We ran harmonic transition-state theory on optB88-vdW//rev-vdW-DF2 on the decomposition of adsorbed Ir(acac)(CO)₂ to adsorbed Ir(CO)₂ and adsorbed acetylacetonate on the (100) surface of iridium (acac: acetylacetonate) (remark: the same calculation in rev-vdW-DF2 missed its lab check on barriers; it probably has a faster way to split; only an estimate, as no saddle converged) and found that its log10(k1/s⁻¹), forward step, T = 200 °C is 7.7, its log10(k1/s⁻¹), forward step, T = 300 °C is 8.7, its log10(k1/s⁻¹), forward step, T = 400 °C is 9.4, its log10 of the reverse rate coefficient in s⁻¹ per surface site at 300 °C, for unit coverages of the reacting species is 3.8 and its reactive sticking coefficient at 300 °C (log10) is 0.0. When ZnO (wurtzite), Cd content 8.33% of cation sites ((0001) layer, +3% biaxial strain, one quasi-random Zn₄₄Cd₄O₄₈ structure, lowest polarization-inversion path found with no constraint on the path, 48 formula units) is calculated with HSE06 on r2SCAN+rVV10 geometries (remark: not checked against measurements), the ferroelectric switching barrier is 46.9 meV per formula unit. We ran r2SCAN+rVV10 on r2SCAN geometries on one Ti interstitial in carbon-doped oxide (SiCOH) with one in four bridges being CH₂ (q = 0 e, averaged over the simulation cells) (remark: not checked against measurements; the glass is a bond-switching model; charge or spin leaves the guest in some cells; a lower path may be missing) and found that its migration barrier over 10 Å from the lowest-energy site is 2.52 eV. When a single vanadium adatom on the clean (001) face of tetragonal W₂N isostructural with β-Mo₂N is calculated with rev-vdW-DF2 (remark: functionals disagree on its spin; the surface is metastable, as it has a lower form), the closest W separation at the diffusion saddle point (lowest-barrier hop) is 2.35 angstrom, the elevation above the unadsorbed surface's outermost atom at the activated state of the easiest hop is 1.56 angstrom, the Bader charge in the transition state (TS) of the easiest hop is 0.47 e and the abs(ms) of the adatom from Hirshfeld partitioning, saddle point of the lowest-barrier hop is 1.58 μB. When a Sn-on-Zn substitution (Sn_Zn) in cubic zinc(II) sulfide (minimum-energy configuration at every charge state) is calculated with HSE06 (remark: not checked against measurements), the principal value of the isotropic elastic dipole tensor, P, for q = +2 and EF = E_VBM (positive = expansive) is 8.9 eV. When the reaction in water of the HF₂⁻ anion with the silicon nitride model compound Si(OH)₃-NH₂ to break the Si–N bond (4 extra explicit H2O, [etchant] = 1 M, associative pathway) is calculated with ωB97M-V/SMD//B3LYP-D4 (remark: this method missed its lab check; ωB97M-V's Si-N barriers are far below those from measured etch rates), the gas-phase electronic energy component of the Gibbs free energy of activation at 25 °C is -2.4 kJ/mol, the ΔΔG‡_solv (continuum model, 25 °C) is -49.5 kJ/mol, the ZPE contribution to ΔG‡ at 25 °C is 22.0 kJ/mol, the thermal enthalpy correction to ΔG‡ (excluding ZPE) at 25 °C is -4.0 kJ/mol and the entropy correction (-TΔS) to the Gibbs activation energy at 25 °C is 57.7 kJ/mol. We ran rev-vdW-DF2 on the band of the rock of CH3 bonded to N (2 modes per cell) at the reacting site after the step NMe2* → NMe* + CH3* (earlier: NMe2 is adsorbed alone) on pristine Mo(110) slab (cell covering 1.1 square nanometres) (remark: such values missed their lab check in r2SCAN+rVV10; the product may have lower forms) and found that its intensity-weighted average harmonic wavenumber is 1070 1/cm. We ran r2SCAN-D4/SMD//B3LYP-D4 on the aqueous hydrolysis of the Si-O bond of the silicon cluster model SiH(SiH₃)₂-OH (associative pathway in pure water, 3 extra explicit H2O) (remark: this method missed its lab check; in ωB97M-V/SMD it lies below a neighboring minimum, so is no barrier from that side) and found that its first transition-state Gibbs energy referenced to infinitely separated reactants (silicon–oxygen bond formation and 2 hydrogen transfers, 25 °C) is 74.3 kJ/mol and its TS2 free energy referenced to the free reactants (H-transfer step, T = 25 °C) is 75.8 kJ/mol. When intact adsorbed HNEt2 on SiO₂(101) (α-cristobalite, single SiOH: 4.9 nm⁻²) (areal coverage of 0.61 per square nanometer) is calculated with r2SCAN on r2SCAN+rVV10 geometries (remark: at best metastable, as a reacted form is lower), the adsorption-induced vacuum level shift ΔE_vac (relative to the surface without adsorbate) is -0.51 eV. We ran HSE06 ΔSCF on a Si atom (bonded to 3 C at 1.83 to 1.88 Å and 1 Si at 2.25 Å; bonded to the added Si; 1.3 Å into the 4H-SiC from the interface) at Si on C's site (charge 0; 0.2 Å into the amorphous SiO2 from the interface) in a stack of SiO₂ on (11̄00) 4H-SiC (remark: atoms' shifts narrowly missed their lab check; one small model of the interface; the frozen core made Si's shifts 12% too large in test molecules) and found that its Si 2p core-level shift relative to the mean binding energy inside defect-free 4H-SiC is -0.71 eV. When NiCl₂* dissociation to NiCl* + Cl* on the (100) face of Ni-terminated δ-Ni₂Si, axes chosen so that b < a < c, carrying 13.4 Si per nm² (1.05 nm² of surface per periodic cell) is calculated with rev-vdW-DF2 (remark: this method missed its lab check on clean surfaces' barriers; the surface itself rearranges; it may split as it lands; the saddle is mainly another motion than the bond's breaking), the intrinsic activation energy of the surface step, from the adsorbed reactant is 0.14 eV. We ran HSE06 on a N–Zn defect pair (N_O–Zn_Ga) in monoclinic IGZO (InGaZnO₄) [P2/m] (ordered-cation cell, O site, neighbours 2 Ga + 2 Zn, d_avg = 1.99 Å, M = 2 μB (q = +2), M = 1 μB (q = +1), metastable at q = +2) (remark: one charge is never the lowest (negative U); such barriers missed their lab check, and real ones can be far lower) and found that its classical activation energy for electron capture at charge +2, from the CC diagram is 0.04 eV, its Marcus electron-capture barrier, q = +2 is 0.06 eV, its classical thermal barrier for hole capture from the 1D configuration-coordinate model, starting charge state +1 is 0.00 eV and its Eb (Marcus), hole capture, q = +1 is 0.01 eV.